Computed values

BiLi2NaI6 in R3, rhombohedral, under biaxial strain of +3% in the (0001) plane, other dimensions fixed by AM05 => calculated band gap 2.7 eV
AlB2N3 in P63mc, hexagonal, at p = 12 GPa by DD-r²SCANH => calculated band gap 5.9 eV
PbSn2Si in C2, monoclinic by HSE06 => calculated band gap 0.0 eV
AlBN2 in R3m, +2% biaxial strain in the (0001) plane by DD-PBE0 => calculated band gap 4.9 eV
InAl5As6 in P-31m, trigonal by HSE06 => calculated band gap 0.0 eV
InNaGeO4 in I-4, tetragonal by evGW0@PBEsol => calculated band gap 5.0 eV
ordered Ge0.6875Si0.3125 in P3m1, trigonal by HISS => calculated band gap 0.9 eV
Na3TeF in Pm-3m by LDA => calculated band gap 2.3 eV
MoAl in Cmmm by HSE06 => calculated band gap 0.0 eV
ordered Ba0.5Sr0.5CuP in P-3m1, trigonal by HSE06 (remark: doubtful) => calculated band gap 0.3 eV
LaCaAsTe in R3m, rhombohedral, with the lattice vectors of CaLaAsSe by DD-RSH-CAM+SOC => calculated band gap 0.8 eV
ZrBaO3 in I4/mcm, tetragonal by DD-r²SCANH => calculated band gap 5.6 eV [experiment: ZrBaO3 (cubic perovskite, Pm-3m): band gap 5.3 eV]
ordered Hf0.5Zr0.5SeTe in P3m1, trigonal by HSE06 (remark: doubtful) => calculated band gap 0.2 eV
Zn3MgCd2S6 in P1, triclinic by r²SCAN => calculated band gap 2.4 eV
TiNbVBi in I4/mmm, +1% biaxial strain in the (100) plane, other dimensions held by MGGAC => calculated band gap 0.0 eV
Ti2ZrNi in P4/mmm by PBEsol => calculated band gap 0.0 eV
Hg3Zn4S6Se in R3m, rhombohedral, at p = 1 GPa by LDA+U => calculated band gap 0.0 eV
Y2Ga3N5 in Imm2 by rev-vdW-DF2 => calculated band gap 0.9 eV
ordered Ti3Al0.5Ga0.5C in Fm-3m, cubic by HSE06 => calculated band gap 0.0 eV
Mo7NbTa4 in I4/mmm, tetragonal by BEEF-vdW => calculated band gap 0.0 eV
As2SSe2 in R-3m, rhombohedral by TASK => calculated band gap 0.9 eV [experiment: As2SSe2 (amorphous): optical gap 1.62 eV (298 K, photon energy where absorption coefficient is about 8 cm-1, optical transmission)]
ZnGeO3 in C2/m by PBEsol => calculated band gap 1.5 eV
orthorhombic TaLaO4, under biaxial strain of +3% in the (100) plane, other dimensions fixed by r²SCAN+SOC => calculated band gap 3.9 eV
CuLa2Si in Pmmm, orthorhombic, with the lattice vectors of La2AgSi by r²SCAN+SOC => calculated band gap 0.0 eV